First-principles data

compound & system & functional & transition-state Hirshfeld charge of the reacting aluminum atom [e] & E$_{HOMO}$ (slab, vs. vacuum, after reaction, any gas product removed) [eV] & position of the reacted slab's lowest empty electronic state relative to E$_{vac}$ after release of any product gas [eV] & μ$_{after}$ − μ$_{before}$ for the surface in this step (per cell, outward component, without any gaseous product) [e Å] \\
\hline
(0001) surface of α-Al$_2$O$_3$, hydroxylated with 15.3 bridging OH per nm² & reaction O-H* + O-Al(acac)2* → (O)2Al(acac)* + Hacac (later ligand exchange; following O-H* + Al(acac)3 → O-Al(acac)2* + Hacac; the grafted Al is bonded to one O and two OH of the surface), 1.37 nm² cell & r2SCAN+rVV10 & 0.43 & -5.00 & -2.06 & 0.23 \\